{"compound": "amorphous-Al2O3/SnO(001) stack", "system": "O atom (bonded to 4 Al at 1.81 to 2.03 Å; 3.6 Å into the amorphous Al2O3 from the interface) in a stack", "method": "r²SCAN ΔSCF on HSE06+D3(BJ) geometries", "remark": "atoms' shifts narrowly missed their lab check; one small model of the interface; includes this model's interface dipole", "O 1s chemical shift from the average binding energy in the bulk-like region of the SnO [eV]": 2.28}
{"compound": "amorphous phase of In-Ga-Zn-O with 1:1:4 cation stoichiometry", "system": "O atom (bonded to 1 Ga and 2 Zn; 2.92 Å from the defect) at interstitial H (charge -1; as H on metal; nearest metals Zn at 1.7 Å, In at 1.8 Å, Zn at 2.6 Å, Ga at 3.2 Å and Zn at 3.2 Å)", "method": "LAK on r²SCAN geometries", "remark": "such values missed their lab check; a learned potential made the glass; usually not the lowest form at this charge", "¹⁷O QCC (C_Q) [MHz]": 4.90}